Computed values

| formula | system | method | remark | Al 2p3/2 XPS binding energy referred to the vacuum level of the surface before adsorption and calibrated to a single measured peak [eV] |
|---|---|---|---|---|
| hydroxylated α-Al2O3(0001), with 15.3 bridging OH per nm² | surface Al atom (bonded to 6 O, and to Al of the adsorbate; 3.1 Å below the adsorbate-free surface's top heavy atom) beside the adsorbed product of the step O-H* + (O)2AlCl* → (O)3Al* + HCl (earlier: AlCl3 monomer binds at O-H and loses Cl as HCl, then the grafted group loses Cl as HCl to another O-H), coverage 0.73 per nm² | r2SCAN ΔSCF on r2SCAN+rVV10 geometries | its lab check passed, but had no case like this; its calibration, in a metal, may not carry over; the product may have lower forms | 77.64 |